Computed values

1. PbSiGe2 [#156], neutral Pb on the Ge site (PbGe) (next to 3 Ge and 1 Si), supercell size: 36 atoms: r2SCAN+SOC average DOS within approximately ±0.4 eV of the Fermi level 0.114 states/eV per atom
2. Zr3CN [#161], substitutional O impurity at the N site (ON), on 1 of 6 sublattice sites: r2SCAN average DOS within approximately ±0.4 eV of the Fermi level 0.559 states/eV per atom